DFT results

crystal  space group  method  formation enthalpy [eV per atom]
Ba4Sr2Ta2O11  Cm  DFT-HSE06  -2.99
NaSr5Sn2Bi  No. 44  DFT-PBE  -0.62
infinite-layer CaCuO2  -  r2SCAN+rVV10  -2.06
Cs4CrS4  No. 161  DFT-PBE  -1.04
LiBe6H13  No. 15  DFT-r2SCAN  -0.12
(NO2)IrF6  No. 10  r2SCAN+rVV10  -1.27
Mn2F5  No. 4  r2SCAN+U+rVV10  -2.85
AlSbOF6  No. 12  DFT-r2SCAN  -2.87
Gd9O3N7  No. 8  DFT-PBE  -2.02
CsSnVF6  Imma  r2SCAN+U  -2.91
LaRu3Si2  P6/mmm  DFT-r2SCAN  -0.69
Li4MgSn2S7  Cc  DFT-r2SCAN  -1.15